{"formula": "GeO2 on (001)-oriented Ge", "case": "Ge atom (bonded to 1 O at 1.82 Å and 2 Ge at 2.44 to 2.47 Å; 2.0 Å from the defect's centre; 0.8 Å into the Ge from the interface) at interstitial H (charge -1; 1.0 Å into the amorphous GeO2 from the interface) in a stack", "xc": "PBEsol ΔSCF on HSE06 geometries", "remark": "atoms' shifts narrowly missed their lab check; one small model of the interface; includes a wider rearrangement of the stack; atoms move off their sites; the H stays a proton, with its electrons on the stack's own atoms", "Ge 2p core-level shift (CLS) referenced to the same atom in the defect-free cell [eV]": -1.46, "initial-state contribution to the Ge 2p core-level shift relative to the same atom without the defect [eV]": -1.15, "final-state term of ΔE_B(Ge 2p) relative to the same atom in the defect-free model [eV]": -0.31}